Computed values

Compound; Space group; System; Method; Remark; Energy of formation [eV per atom]
trigonal ZrLiSe2; P-3m1, no. 164; -; LDA; doubtful: it includes the strain energy of another functional's geometry; -1.4
orthorhombic Ta2NbTi5C6; Amm2, no. 38; -; MS0; doubtful: it includes the strain energy of another functional's geometry; -0.7
monoclinic Pt4HfS4Se6; C2/m, no. 12; -; HSE06+D3(BJ); doubtful: it includes the strain energy of another functional's geometry; -0.7
rhombohedral W6Ta; R-3, no. 148; -; PBEsol; -; -0.1
tetragonal NiPt3Ti4Ge4; P-4m2, no. 115; -; MACE-MPA-0 (machine-learned potential); -; -0.8
monoclinic Ni2NbTe2Se; P2_1/m, no. 11; two-dimensional (2D) nanosheet, number of layers: 1; LDA; doubtful: it includes the strain energy of another functional's geometry; -0.4
rhombohedral Sn5STe4; R-3m, no. 166; -; r2SCAN; doubtful: it includes the strain energy of another functional's geometry; -0.3
monoclinic SnSi2Ge3; Pm, no. 6; -; HSE06; doubtful: it includes the strain energy of another functional's geometry; 0.1
willemite-type Zn2GeO4; -; -; r2SCAN+D3(BJ)-ATM; -; -1.8
monoclinic Al2Fe2La2C; C2/m, no. 12; -; r2SCAN+rVV10; -; -0.2
rhombohedral NbTa3C4; R-3m, no. 166; -; r2SCAN+SOC; -; -0.7
Rb2TcCl2Br4; I4/mmm; -; PBEsol; -; -1.2
rhombohedral Zr3S2Te4; R3, no. 146; -; SOGGA11; doubtful: it includes the strain energy of another functional's geometry; -1.2
HfTiC2; Pmmn; -; BLYP; doubtful: it includes the strain energy of another functional's geometry; -1.0
monoclinic Au2Mg3Ge4; C2/m, no. 12; -; MS1; doubtful: it includes the strain energy of another functional's geometry; -0.3
trigonal GaRu3Ti2; P-3m1, no. 164; -; r2SCAN+SOC; doubtful: it includes the strain energy of another functional's geometry; -0.8
orthorhombic HfScGe4; Amm2, no. 38; -; PBEsol; -; -0.6
orthorhombic MoTaS2Se2; Pmc2_1, no. 26; two-dimensional (2D) nanosheet, number of layers: 1; r2SCAN+D3(BJ); -; -0.9
orthorhombic Au2BaGeTe4; I222, no. 23; -; HSE06; -; -0.6
monoclinic In2ScYN4; P2_1/m, no. 11; -; r2SCAN; -; -1.0
tetragonal Ag5Ni4; I4/mmm, no. 139; -; r2SCAN; -; 0.2
LaAuGe; P-6m2; -; PBEsol+D3(BJ); doubtful: it includes the strain energy of another functional's geometry; -0.8
trigonal Nb2V2C3Si; P3m1, no. 156; -; HSE06; doubtful: it includes the strain energy of another functional's geometry; -0.6
orthorhombic AuPd2Ca3; Cmmm, no. 65; -; PET-OMat-S (machine-learned potential); -; -0.7